Within r2SCAN, a neutral missing Ta atom (v_Ta) (site 1 of 3) in trigonal Ta3MoSi2C6 (P3m1, No. 156) (48-atom cell, μi = μi(pure element)) is found to have an E_f of 4.24 eV.